DFT results

* Zn10SSe8Te (Cm): Stillinger-Weber (force field) shear modulus (VRH average) 30.34 GPa, VRH-averaged elastic modulus E 79.68 GPa, Poisson's ratio (Hill) 0.313, speed of sound (longitudinal, polycrystalline) 4.632 km/s, aggregate shear-wave velocity VS 2.417 km/s, ΘD (elastic) 282.7 K
* InAl2AsSb2 (Cm): PBEsol lattice parameter along the a axis 14.32 Å, lattice constant b 4.320 Å, length of lattice vector c 6.102 Å, density 4.729 g/cm^3, average distance from each atom to its closest neighbor 2.567 Å, angle between the a and c axes of the conventional cell 114.9 °